Simulation summary

We ran r²SCAN on a Na atom occupying a Cu lattice site (Na$_{Cu}$) in cuprite (copper(I) oxide) (charge 0) (remark: such values missed their lab check, which had only other elements) and found that its initial-state Cu 2p core-level binding energy shift relative to the pristine crystal, averaged over 2 atoms at 3.1 Å from the defect center (lower value of 2 inequivalent site types at that distance) is -0.02 eV, its initial-state Cu 2p core-level binding energy shift relative to the pristine crystal, averaged over 6 atoms at 3.1 Å from the defect center (higher value of 2 inequivalent site types at that distance) is 0.08 eV and its initial-state contribution to the Cu 2p XPS binding-energy shift from the pristine crystal, averaged over 4 atoms 3.2 Å from the defect centre is -0.01 eV.